{"formula": "non-crystalline AlOF", "case": "reaction Al(C2H5)2* + F* → Al vacancy + AlF(C2H5)2(g) at a top Al atom (originally bonded to 4 F and 2 O), in a rebuilt form of the surface, 1.39 nm² cell", "xc": "r2SCAN+rVV10", "remark": "not checked against measurements; a state may be metastable; one site of one small amorphous model", "energy to desorb the etch product [eV]": 4.34}
{"formula": "(10-14) surface of MnCl2", "case": "reaction Mn(PMe3)* + 2 Cl* → Mn vacancy + MnCl2(PMe3)(g) at a top Mn atom (originally bonded to 5 Cl), 1.58 nm² cell", "xc": "ωB97M-V//r2SCAN+rVV10", "remark": "not checked against measurements", "energy to desorb the etch product [eV]": 3.20}
{"formula": "fluorinated anatase TiO2(101), with 10.3 F per nm²", "case": "reaction Ti(hfac)4* → Ti vacancy + Ti(hfac)4(g) at a top Ti atom (originally bonded to 4 O and 2 F), 1.16 nm² cell", "xc": "r2SCAN+rVV10", "remark": "not checked against measurements; crowded by its periodic images", "energy to desorb the etch product [eV]": 2.41}
{"formula": "α-AlF3(01-12) carrying one AlF3 adspecies", "case": "reaction Al(HCOO)2* + F* → AlF(HCOO)2(g) at the added Al atom (originally bonded to 5 F), 1.92 nm² cell", "xc": "r2SCAN+rVV10", "remark": "not checked against measurements", "energy to desorb the etch product [eV]": 4.37}
{"formula": "α-PdCl2, (110) surface", "case": "reaction Pd(acac)* + Cl* → Pd vacancy + PdCl(acac)(g) at a top Pd atom (originally bonded to 4 Cl), 1.55 nm² cell", "xc": "RPBE//r2SCAN+rVV10", "remark": "not checked against measurements; a state may be metastable", "energy to desorb the etch product [eV]": 0.71}
{"formula": "(0001) surface of LaF3", "case": "reaction La(NH3)2* + 3 F* → La vacancy + LaF3(NH3)2(g) at a top La atom (originally bonded to 9 F), 1.33 nm² cell", "xc": "RPBE//r2SCAN+rVV10", "remark": "not checked against measurements; a state may be metastable", "energy to desorb the etch product [eV]": 1.68}
{"formula": "fluorinated monoclinic ZrO2(-111) surface at a F coverage of 18.0 nm⁻²", "case": "reaction ZrI2* + 2 F* → Zr vacancy + ZrF2I2(g) at a top Zr atom (originally bonded to already come out onto the surface, 6.4 Å from its site, and has 6 F), in a rebuilt form of the surface, 1.33 nm² cell", "xc": "r2SCAN+rVV10", "remark": "not checked against measurements; a state may be metastable; the surface has many rebuilt forms, and lower ones may exist; the surface is metastable, as it has a lower form", "energy to desorb the etch product [eV]": 2.44}
{"formula": "ZnF2(110) with an extra ZnF2 formula unit", "case": "reaction Zn(hfac)2* → Zn(hfac)2(g) at the added Zn atom (originally bonded to 5 F), 1.65 nm² cell", "xc": "HSE06-D3(BJ)//r2SCAN+rVV10", "remark": "not checked against measurements; a structure isn't fully relaxed", "energy to desorb the etch product [eV]": 2.01}
{"formula": "β-ZrF4(100) surface", "case": "reaction Zr(HCOO)2* + 2 F* → Zr vacancy + ZrF2(HCOO)2(g) at a top Zr atom (originally bonded to 6 F), 1.54 nm² cell", "xc": "r2SCAN+rVV10", "remark": "not checked against measurements", "energy to desorb the etch product [eV]": 4.43}
{"formula": "fluorinated α-Al2O3(0001), with 15.3 F per nm²", "case": "reaction Al(HCOO)3* → Al vacancy + Al(HCOO)3(g) at a top Al atom (originally bonded to 3 O and 3 F), 1.37 nm² cell", "xc": "RPBE//r2SCAN+rVV10", "remark": "not checked against measurements", "energy to desorb the etch product [eV]": 0.13}
{"formula": "β-ZrF4(-111) surface", "case": "reaction Zr(hfac)* + 3 F* → Zr vacancy + ZrF3(hfac)(g) at a top Zr atom (originally bonded to 6 F), 1.80 nm² cell", "xc": "r2SCAN+rVV10", "remark": "not checked against measurements", "energy to desorb the etch product [eV]": 2.81}
{"formula": "(10-14) surface of NiCl2", "case": "reaction Ni(HCOO)* + Cl* → Ni vacancy + NiCl(HCOO)(g) at a top Ni atom (originally bonded to 5 Cl), 1.44 nm² cell", "xc": "HSE06-D3(BJ)//r2SCAN+rVV10", "remark": "not checked against measurements", "energy to desorb the etch product [eV]": 3.05}